DFT results

InGaZnO<sub>4</sub> quenched into the amorphous state at 3 K ps⁻¹, In atom (neighbours O at 2.07, 2.15, 2.16, 2.24 and 2.38 Å; nearest metal Zn at 3.00 Å; 4.3 Å from the defect) at an O vacancy (charge +1; the missing O was bonded to 3 In and 1 Zn; nearest metals In at 2.1 Å, Zn at 2.2 Å, In at 2.6 Å, In at 3.1 Å and In at 3.3 Å) / HSE06 on r2SCAN geometries (remark: a learned potential made the glass; it may ionize in a larger cell; this form is never the stable one in HSE06) / s-channel spin population in the atom's projector augmented-wave sphere: 0.008 electrons / l = 1 projected spin population in the atom's PAW augmentation sphere: 0.000 electrons / d-projected spin population within the atomic PAW sphere: 0.001 electrons